Simulation summary

Within r2SCAN meta-GGA, HfO5W [Pmn2_1, no. 31] (uniaxial strain ∥ [001]: -1.5%, transverse dimensions constant) is found to have an electron band mass of 0.81 m_e.

Within rSCAN, FNSr2 [R-3m, no. 166] is found to have an electron band mass of 0.36 m_e.

Within DFT (PBE), CdMgTe4Zn2 [Cm, no. 8] (under biaxial strain of +1.5% in the (001) plane) is found to have an electron band mass of 0.09 m_e.

Within DFT (PBEsol), SrCaTi2O6 [I-42m] (+3% shear strain between [100] and [001]) is found to have an electron band mass of 0.78 m_e.

Within DFT (PBE), ε-In2S3 is found to have an electron band mass of 0.08 m_e.

Ca2O6SnZr [R3m, no. 160] (cell parameters taken from Pb2ZrSnO6) was studied in DFT (PBEsol), where its electron band mass equals 0.41 m_e.

ZrCl4 [P2/c] (-3% uniaxial strain along [100]) was studied in r2SCAN+rVV10 (remark: doubtful), where its electron band mass equals 3.27 m_e.

Ge2HfO8Si [P3, no. 143] (under biaxial strain of +2.4% in the (0001) plane) was studied in DFT (PBE), where its electron band mass equals 0.73 m_e.

Within RPBE, La4O4SSe [P2/m, no. 10] (remark: doubtful) is found to have an electron band mass of 1.11 m_e.

Within DFT (PBEsol), ordered Ga0.75Al0.25N [P3m1, no. 156] (under biaxial strain of -0.5% in the (10-10) plane) is found to have an electron band mass of 0.21 m_e.

2H-AlP (under biaxial strain of -1.2% in the (11-20) plane) was studied in r2SCAN meta-GGA, where its electron band mass equals 0.32 m_e.

Within DFT (PBEsol), BiNaTe2 [R3m, no. 160] is found to have an electron band mass of 0.36 m_e.

Al8S3Se3Te2 [Cm, no. 8] was studied in DFT-LDA, where its electron band mass equals 0.47 m_e.

CsNbO3 [P4mm, no. 99] was studied in r2SCAN meta-GGA (remark: doubtful), where its electron band mass equals 0.54 m_e.

YLuO3 [R32] was studied in DFT (PBEsol), where its electron band mass equals 0.43 m_e.

β-N2SZr2 was studied in DFT (PBE), where its electron band mass equals 0.42 m_e.